First-principles data

We ran GGA-PBE on Ag3Al5 (Amm2) and found that its computed bandgap energy is 0.0 eV.
We ran GGA-PBE on PtSiZr (P4_222) (+0.5% uniaxial strain along [100]) and found that its computed bandgap energy is 0.0 eV.
When CuAu-I ordered Ga0.5In0.5As (P-4m2) (-1% biaxial strain in the (001) plane) is calculated with r2SCAN0, the computed bandgap energy is 1.6 eV. As measured, unstrained Ga0.5In0.5As (alloy, F-43m) has a band gap of 0.81 eV.
When ordered Ag2Se0.5Te0.5 (Pc) (at 1 GPa) is calculated with r²SCAN (remark: doubtful: the k-points may have missed a band edge, or a crossing of bands), the computed bandgap energy is 0.2 eV.
We ran GGA-PBE on Cr3PtSeTe3 (P3m1) and found that its computed bandgap energy is 0.0 eV.
When ordered Ga0.5Al0.5As0.5Sb0.5 (P3m1) (at 1.5 GPa) is calculated with HSE06@PBE, the computed bandgap energy is 0.9 eV.
When a two-dimensional crystal of ordered ZrS1.5Se0.5 (+0.8% biaxial strain in its plane) is calculated with GLLB-SC, the computed bandgap energy is 2.1 eV.
When As5Ga5InSb (P3m1) (+2.4% biaxial strain in the (0001) plane) is calculated with r²SCAN, the computed bandgap energy is 0.0 eV.